The (130) surface of Bi2TiO5 in P1 was studied in r2SCAN meta-GGA (remark: may be polar), where its surface formation energy equals 0.99 J m-2.
Within r2SCAN meta-GGA, the (0001) Zr13Hg6N8 surface in R-3m, no. 166 is found to have a surface formation energy of 0.84 J m-2.
The (100) surface of AlSF in P42/mmc was studied in r2SCAN meta-GGA, where its surface formation energy equals 0.80 J m-2.
Within r2SCAN meta-GGA, the (111) Sc8Ag4Ga3Sn surface in Pm-3m, no. 221 is found to have a surface formation energy of 1.33 J m-2.